First-principles data

## Sb<sub>2</sub>S<sub>3</sub> (R-3m, #166)
r²SCAN+rVV10 results
static dielectric constant: 147.6
experiment: Sb2S3 (Pnma): static permittivity 15 (in the basal plane)